First-principles data

orthorhombic ZnGeSe3 in P2221 | r2SCAN | shear elastic modulus: 21 GPa | Young's modulus (Y): 53 GPa
orthorhombic TaCo in Cmcm | r2SCAN | shear elastic modulus: 90 GPa | Young's modulus (Y): 237 GPa
monoclinic Ca6NiGe5 in P21/m | PBEsol | shear elastic modulus: 30 GPa | Young's modulus (Y): 75 GPa
CaLa7Bi7TeO32 in P2 | r2SCAN | shear elastic modulus: 52 GPa | Young's modulus (Y): 135 GPa